Within r2SCAN+rVV10, the band of the rock of BH3 bonded to Si (2 modes per cell) at the reacting site after the step B2H6(g) → BH3* + BH3(g) (at two neighbouring top atoms (bare Si and bare Si)) on otherwise H-terminated Si(111) (simulation cell of 1.2 nm²) (remark: the product may have lower forms) is found to have a harmonic wavenumber (intensity-weighted mean) of 585 cm-1 and a harmonic wavenumber with D in place of H of 451 cm-1.

The band of the symmetric C-H stretch of CH3 bonded to Si (2 modes per cell) at the reacting site after the step SiMe3(NMe2) → SiMe3* + NMe2* on clean MgO(100) slab (simulation cell of 1.4 nm²) was studied in HSE06-D3(BJ) (remark: such values missed their lab check in r2SCAN+rVV10; the product may have lower forms), where its harmonic wavenumber (intensity-weighted mean) equals 3037 cm-1.